DFT results

Formula  Space group  Theory  Remark  Result
KMo$_{2}$Br$_{11}$  P-1  r2SCAN+U+rVV10  -  magnetisation 0.057 T
YPt$_{4}$Cu  F-43m  r²SCAN  -  nearest neighbours (Pt–Pt) 2.62 Å; nearest neighbours (Pt–Cu) 3.09 Å; nearest neighbours (Y–Pt) 3.10 Å
ordered Cs$_{0.5}$K$_{0.5}$VCl$_{4}$  R-3  r2SCAN+U+rVV10  -  magnetisation 0.13 T
Cu$_{2}$NiAl  Pmmn  r²SCAN  -  mean Bader charge (Cu) -0.49 e; mean Bader charge (Ni) -0.85 e; mean Bader charge (Al) 1.82 e
Hg$_{2}$MnF$_{8}$  C2/m  HSE  -  sizes of the largest moments within atomic spheres (Mn) 2.53 μB
Zr2CoNi9  P4/mmm  r2SCAN with spin–orbit coupling  -  orbital moments (spins along c, Co) 0.071 μB; orbital moments (spins along a, Co) 0.082 μB
Sr$_{2}$CaSnH$_{2}$  Cmcm  r2SCAN+rVV10  -  electron density of states mass 0.34 m_e; effective density of conduction states at 300 K 5e+18 per cm³; distance to the next conduction band 0.62 eV; hole mass 1.2 m_e; hole density of states mass 2.6 m_e; effective density of valence states at 300 K 1e+20 per cm³
half-Heusler ScPtSb  -  r²SCAN  -  computed least direct gap with spin-orbit coupling 0.89 eV
Ta$_{4}$AlC$_{2}$S  P-6m2  r²SCAN  -  electrons per atom (filled shells, S 3p) 4.5; band centre from the Fermi level (filled shells, S 3p) -6.42 eV
C$_{16}$H$_{8}$S$_{3}$  Pmn2$_{1}$  r2SCAN+rVV10  -  mean Bader charge (C) -0.08 e; mean Bader charge (H) 0.08 e; mean Bader charge (S) 0.20 e
Ba2MgAg3Sb4  P-4m2  r2SCAN+rVV10  -  reflectance (450 nm) 45 %; reflectance (550 nm) 41 %; reflectance (633 nm) 36 %; reflectance (650 nm) 35 %
V$_{4}$Fe  C2/m  r²SCAN  -  width of hyperbolic range 0.00 eV; mean interband ε2 from 800 to 2500 nm 55
Ni3AgSi6  R-3m  r²SCAN  -  permittivity at 633 nm (ε1) 5.4; permittivity at 633 nm (ε2) 19
TiPd$_{9}$Zn$_{2}$  P4/mmm  r²SCAN  -  unscreened plasma energy of free electrons 4.32 eV; least unscreened plasma energy over polarisations 3.17 eV; plasmonic quality −ε1/ε2 at 633 nm 0.24; sunlight absorbed by an opaque piece 35 %; daylight through a 10 nm film 15 %; width of hyperbolic range 0.00 eV
Y$_{5}$CoAg$_{4}$  P4/mmm  r²SCAN  -  elastic constant (C11) 109 GPa; elastic constant (C12) 48.9 GPa; elastic constant (C13) 56.6 GPa; elastic constant (C33) 110 GPa; elastic constant (C44) 35.4 GPa; elastic constant (C66) 34.6 GPa
MgPtAl  Pnma  r²SCAN  -  width of hyperbolic range 0.00 eV; mean interband ε2 from 800 to 2500 nm 42
Ti8In4CN3  P-3m1  r²SCAN  -  colour CIELAB (L*) 78; colour CIELAB (a*) -1; colour CIELAB (b*) 4; colour CIELAB (C*) 4
Pt$_{2}$CuSi$_{4}$  R-3m  r²SCAN  -  electrons per atom (filled shells, Pt 5d) 8.9; band centre from the Fermi level (filled shells, Pt 5d) -5.23 eV; electrons per atom (filled shells, Cu 3d) 9.7; band centre from the Fermi level (filled shells, Cu 3d) -3.74 eV; electrons per atom (filled shells, Si 3p) 2.8; band centre from the Fermi level (filled shells, Si 3p) -4.43 eV
Y$_{4}$NiAg$_{3}$  P4/mmm  r²SCAN  -  elastic constant (C11) 114 GPa; elastic constant (C12) 53.3 GPa; elastic constant (C13) 60.1 GPa; elastic constant (C33) 109 GPa; elastic constant (C44) 29.0 GPa; elastic constant (C66) 31.6 GPa
FePd$_{5}$  P-62m  r²SCAN  metallic, and in good metals electrons carry most of the heat  bulk over shear modulus 3.55; longitudinal sound speed 4.78 km/s; transverse sound speed 2.16 km/s; mean sound speed 2.44 km/s; Debye temperature 297 K; minimum lattice thermal conductivity 0.85 W/(m K)
Ga$_{4}$Al$_{3}$  C2/m  r²SCAN  -  volume 17.5 Å³/atom
lithium copper pyrophosphate  C2/c  r²SCAN  -  hole mass (at 20° from c) 11 m_e; hole mass (at 20° from the normal to the bc plane) 19 m_e; hole mass (along b) 21 m_e
Sr$_{3}$MnN$_{3}$  Cmcm  r²SCAN  -  electron mass (along a) 0.68 m_e; electron mass (along b) 1.1 m_e; electron mass (along c) 1.8 m_e
Sr$_{3}$Y$_{3}$MgSe$_{8}$  R-3m  r2SCAN+rVV10  -  states at the Fermi level 0.21 per eV per atom